PBEsol predicts that Sc$_{3}$Ni$_{8}$In [P3m1] has a DOS near E$_{F}$ (about ±0.4 eV) of 0.836 states/eV per atom.
HSE06 gives the Mo$_{Ir}$ defect in Cu3Au-type NbIr$_{3}$ (site fraction 1/24) a DOS near E$_{F}$ (about ±0.4 eV) of 0.296 states/eV per atom.